When an Au substitutional on Si (Au_Si) in α-quartz silica in P3221, No. 154 (charge -2, spin 1/2, about C1 symmetry, nucleus: O with 1 Si at 1.57 Å and 1 Au at 1.97 Å, 1.97 Å from the atom with the most spin, the higher in isotropic coupling's size of 2 such) is calculated with r²SCAN on HSE06 geometries, the quadrupolar coupling constant χ of oxygen-17 is -4.77 MHz and the Voronoi spin population of the atom is 0.058 electrons.

We ran r²SCAN on HSE06 geometries on a pair made of a vacant Al site and a N substitutional on O (Va_Al–N_O) in sapphire (alumina) (charge -1, spin 1/2, about C1 symmetry, nucleus: O with 3 Al at 1.76 to 1.83 Å, 2.76 Å from the atom with the most spin) and found that its quadrupolar coupling constant χ of oxygen-17 is 2.92 MHz and its Voronoi spin population of the atom is 0.014 electrons.

We ran r²SCAN on HSE06 geometries on a pair made of a H interstitial and a Sn substitutional on Hf (H_i–Sn_Hf) in baddeleyite-type hafnium oxide (charge 0, spin 1/2, about C1 symmetry, nucleus: O with 3 Hf at 2.12 to 2.20 Å and 1 Sn at 2.24 Å, 2.24 Å from the atom with the most spin) (remark: this charge is never the stable one) and found that its quadrupolar coupling constant χ of oxygen-17 is -1.10 MHz and its Voronoi spin population of the atom is 0.095 electrons.

We ran r²SCAN on HSE06 geometries on a La substitutional on Zr (La_Zr) in HfZrO4 (HZO) in Pc, No. 7 (polar orthorhombic phase, Hf and Zr in alternate (001) planes, charge 0, spin 1/2, about C1 symmetry, nucleus: O with 1 Hf at 2.08 Å, 1 O at 2.08 Å, 1 Zr at 2.12 Å and 1 La at 2.32 Å, with the most spin) (remark: a lower, rearranged state exists) and found that its quadrupolar coupling constant χ of oxygen-17 is -8.10 MHz and its Voronoi spin population of the atom is 0.493 electrons.

When a Ti substitutional on Zr (Ti_Zr) in baddeleyite (zirconia) (charge +2, spin 1, about C1 symmetry, nucleus: O with 1 Ti at 2.11 Å and 2 Zr at 2.27 to 2.33 Å, with the most spin) is calculated with r²SCAN on HSE06 geometries (remark: a lower, rearranged state exists), the quadrupolar coupling constant χ of oxygen-17 is -12.6 MHz and the Voronoi spin population of the atom is 0.771 electrons.

We ran PBEsol on HSE06 geometries on a pair made of a vacant Zn site and a Ga-on-Zn antisite (Va_Zn–Ga_Zn) in InGaZnO4 (IGZO) in P2/m, No. 10 (Ga and Zn ordered in rows, charge 0, spin 1/2, about Cs symmetry, nucleus: O with 1 Zn at 2.02 Å and 3 In at 2.15 to 2.19 Å, 2.71 Å from the atom with the most spin) (remark: this charge is never the stable one; the sign means little, as η is near 1) and found that its quadrupolar coupling constant χ of oxygen-17 is 0.61 MHz.